Simulation summary

With DFT-r2SCAN, we obtain for PdAg₅ [Cmmm] ((100) plane strained biaxially by +2.4%, remaining dimensions unchanged) a mean nearest-neighbor separation of 2.892 Å, a smallest first-neighbour distance of palladium of 2.896 Å and a longest center-to-vertex distance in the Pd coordination polyhedron of 2.921 Å. Calculations on MgZnCuInS4 [I-4] (+6.75% shear strain between [001] and [110]) with DFT (LDA) yield a calculated band gap of 0.75 eV. Calculations on Sm₂Rh₆BC [Fm3̄m] with HISS yield a net spin moment of 0.93 μ_B/atom. Calculations on Cd3MoN4 [Pmn21] with HISS yield an average electron effective mass of 1.11 m0. With DFT-HSE06, we obtain for rutile-type IrO₂ (+1% [100] uniaxial strain) a lowest optical phonon frequency at Γ (imaginary shown as negative) of 190.6 cm^-1. With HSEsol, we obtain for Zr₄AsN₂S [P6̄m2] a density of states within about 0.2 eV of the Fermi energy of 0.331 states/eV per atom. As measured, Ba (Im-3m) has a shear modulus of 5 GPa. As measured, Ba (bcc, Im-3m) has a Young's modulus of 12.4 GPa. Calculations on hexagonal close-packed Ba with DFT-PBEsol yield a density of states within about 0.2 eV of the Fermi energy of 1.532 states/eV per atom, an average Fermi velocity of 2.747 10⁵ m/s, an isotropic shear modulus μ (Hill approximation) of 4.51 GPa, a polycrystalline Young's modulus (Hill) of 11.49 GPa, a C11 of 15.08 GPa and a C12 of 10.47 GPa. With WC, we obtain for Pb₂GeSi₉ [P3m1] a density of states within about 0.4 eV of the Fermi energy of 0.203 states/eV per atom.